{"compound": "trigonal Ti3NbGa2N2", "space_group": "P3m1, trigonal", "method": "r2SCAN meta-GGA", "elastic constant C11 [GPa]": 315, "elastic constant C12 [GPa]": 95.7, "elastic constant C13 [GPa]": 120, "elastic constant C33 [GPa]": 309, "elastic constant C44 [GPa]": 131, "elastic constant C14 [GPa]": -3.1}
{"compound": "monoclinic Au5Zn2Al2", "space_group": "C2/m, monoclinic", "method": "r2SCAN meta-GGA", "elastic constant C46 [GPa]": -17.0}
{"compound": "cubic Sc3MgN", "space_group": "Pm-3m, cubic", "method": "r2SCAN meta-GGA", "elastic constant C11 [GPa]": 151, "elastic constant C12 [GPa]": 69.2, "elastic constant C44 [GPa]": 84.8}
{"compound": "CaAuF5", "space_group": "P-1", "method": "r2SCAN meta-GGA", "elastic constant C11 [GPa]": 119, "elastic constant C12 [GPa]": 1.5, "elastic constant C13 [GPa]": 11.0, "elastic constant C22 [GPa]": 22.1, "elastic constant C23 [GPa]": 18.8, "elastic constant C33 [GPa]": 46.0}
{"compound": "tetragonal Sc12HfAl3", "space_group": "P4/mmm, tetragonal", "method": "r2SCAN meta-GGA", "elastic constant C11 [GPa]": 96.8, "elastic constant C12 [GPa]": 47.9, "elastic constant C13 [GPa]": 47.5, "elastic constant C33 [GPa]": 102, "elastic constant C44 [GPa]": 58.3, "elastic constant C66 [GPa]": 56.1}
{"compound": "hexagonal Pt2HfIn", "space_group": "P63/mmc, hexagonal", "method": "r2SCAN meta-GGA", "elastic constant C11 [GPa]": 283, "elastic constant C12 [GPa]": 152, "elastic constant C13 [GPa]": 127, "elastic constant C33 [GPa]": 281, "elastic constant C44 [GPa]": 28.9}
{"compound": "monoclinic BaCuSbSe3", "space_group": "P21/m, monoclinic", "method": "r2SCAN+rVV10", "elastic constant C44 [GPa]": 22.4, "elastic constant C55 [GPa]": 20.8, "elastic constant C66 [GPa]": 41.6, "elastic constant C15 [GPa]": -3.9, "elastic constant C25 [GPa]": -2.5, "elastic constant C35 [GPa]": 0.5}
{"compound": "triclinic Mn7(HPO4)4(PO4)2", "space_group": "P-1, triclinic", "method": "r2SCAN+U", "elastic constant C24 [GPa]": 2.3, "elastic constant C25 [GPa]": -2.9, "elastic constant C26 [GPa]": -0.3, "elastic constant C34 [GPa]": -1.5, "elastic constant C35 [GPa]": -8.1, "elastic constant C36 [GPa]": -0.3}
{"compound": "hexagonal La8IrIn3", "space_group": "P63mc, hexagonal", "method": "r2SCAN meta-GGA", "elastic constant C11 [GPa]": 68.5, "elastic constant C12 [GPa]": 41.4, "elastic constant C13 [GPa]": 26.6, "elastic constant C33 [GPa]": 48.4, "elastic constant C44 [GPa]": 24.5}
{"compound": "orthorhombic ScHfAg", "space_group": "Cmcm, orthorhombic", "method": "r2SCAN meta-GGA", "elastic constant C11 [GPa]": 126, "elastic constant C12 [GPa]": 80.0, "elastic constant C13 [GPa]": 53.0, "elastic constant C22 [GPa]": 157, "elastic constant C23 [GPa]": 63.9, "elastic constant C33 [GPa]": 156}
{"compound": "monoclinic BaLa4S5", "space_group": "C2/m, monoclinic", "method": "r2SCAN+rVV10", "elastic constant C46 [GPa]": -22.8}
{"compound": "Sr2Pt2Al3", "space_group": "C2/m", "method": "r2SCAN meta-GGA", "elastic constant C44 [GPa]": 67.1, "elastic constant C55 [GPa]": 37.9, "elastic constant C66 [GPa]": 29.3, "elastic constant C15 [GPa]": -10.4, "elastic constant C25 [GPa]": -1.5, "elastic constant C35 [GPa]": 32.2}
{"compound": "CsRbSiTe3", "space_group": "C2/m", "method": "r2SCAN+rVV10", "elastic constant C44 [GPa]": 2.6, "elastic constant C55 [GPa]": 9.1, "elastic constant C66 [GPa]": 1.7, "elastic constant C15 [GPa]": 6.3, "elastic constant C25 [GPa]": -0.3, "elastic constant C35 [GPa]": -2.4}
{"compound": "monoclinic Cr2Rh3Ir4", "space_group": "C2/m, monoclinic", "method": "r2SCAN meta-GGA", "elastic constant C11 [GPa]": 499, "elastic constant C12 [GPa]": 190, "elastic constant C13 [GPa]": 139, "elastic constant C22 [GPa]": 457, "elastic constant C23 [GPa]": 198, "elastic constant C33 [GPa]": 511}
{"compound": "alpha-MoB2", "method": "r2SCAN meta-GGA", "elastic constant C11 [GPa]": 623, "elastic constant C12 [GPa]": 134, "elastic constant C13 [GPa]": 232, "elastic constant C33 [GPa]": 406, "elastic constant C44 [GPa]": 154}
{"compound": "tetragonal BaLa2S4", "space_group": "I-42d, tetragonal", "method": "r2SCAN+rVV10", "elastic constant C11 [GPa]": 125, "elastic constant C12 [GPa]": 40.5, "elastic constant C13 [GPa]": 33.7, "elastic constant C33 [GPa]": 132, "elastic constant C44 [GPa]": 31.7, "elastic constant C66 [GPa]": 24.9}